First-principles data

Task: estimate the r²SCAN result for Sc2Pd2Ge(100) (C2/c) (film 8.5 angstroms in thickness).
Answer: D(E) averaged from about 0.2 eV below to about 0.2 eV above EF 0.587 states/eV per atom

Task: estimate the HSE result for a H atom occupying an O lattice site (H_O) (site 2 of 3) in theta-Al2O3 (C2/m) (substituted fraction x = 1/36) (remark: doubtful: it includes the strain energy of another functional's geometry).
Answer: substitution energy E_sub 8.7 eV

Task: estimate the r²SCAN result for the (100) surface of FrAuSe (Cmcm) (14.6 Å film).
Answer: electron affinity 2.2 eV

Task: estimate the r²SCAN result for Pb3SeTe2(010) (C2/c) (film 6.7 angstroms in thickness).
Answer: ionization energy 4.4 eV

Q: What does HSE03 give for Zr3Co2PtAl3(10-10) (P-62m) (film 18.0 angstroms in thickness)?
A: The D(E) averaged from about 0.2 eV below to about 0.2 eV above EF is 0.560 states/eV per atom.

Task: estimate the GGA-PBEsol result for a (10-10) surface slab of YRhZn (film thickness ~12 Å, plane indexed on the ordered lattice, Pd replacing the outermost Rh atoms) (remark: doubtful).
Answer: D(E) averaged from about 0.2 eV below to about 0.2 eV above EF 0.510 states/eV per atom

Task: estimate the r²SCAN result for a neutral W-on-Mo antisite defect (W_Mo) (site 4 of 4) in W2Mo4C5Si (P3m1) (48-atom simulation cell).
Answer: average nearest-neighbor outward relaxation at the defect site -0.005 Å and largest displacement of a host atom 0.006 Å

Task: estimate the HISS result for Al2CS (I-42d).
Answer: electron effective mass 0.32 m_0

Task: estimate the HSE result for a (001) surface slab of Li2CuSn2 (ca. 10 Å thick).
Answer: computed Eg 0.0 eV

Task: estimate the GGA-PBEsol result for PbSnS2(010) (Pmmn) (film 5.8 angstroms in thickness).
Answer: mean nearest-neighbour distance 2.609 Å, slab thickness d between the centres of the outermost atoms 2.827 Å and shortest nearest-neighbor distance 2.560 Å

Q: What does r2SCAN+SOC give for Zr3InC(110) (C2/m) (film 8.4 angstroms in thickness)?
A: The γ_surf is 1.8 J/m^2.

Task: estimate the vdW-DF3-opt1 result for PtCuAl(110) (F-43m) (film 10.2 angstroms in thickness).
Answer: work function 4.7 eV

Q: What does DFT-LDA give for a neutral Se-on-Te antisite defect (Se_Te) (next to 2 Mo and 1 W) in a sheet of WMo2Se3Te3 (27-atom simulation cell) (remark: doubtful)?
A: The ionization energy is 5.2 eV.

Q: What does optB88-vdW give for a Pd atom occupying an Ag lattice site (Pd_Ag) (next to 9 Ag and 3 Al) in Ag2Cu3Al2 (P3m1) (25% Pd-doped)?
A: The D(E) averaged from about 0.4 eV below to about 0.4 eV above EF is 0.282 states/eV per atom.

Task: estimate the SevenNet-l3i5 (machine-learned potential) result for a N atom occupying an O lattice site (N_O) in quadruple perovskite LaRu4Cu3O12 (substituted fraction x = 1/24).
Answer: substitution energy E_sub 2.7 eV

Task: estimate the SevenNet-0 (machine-learned potential) result for V9Ir (C2/m).
Answer: formation enthalpy -0.2 eV atom⁻¹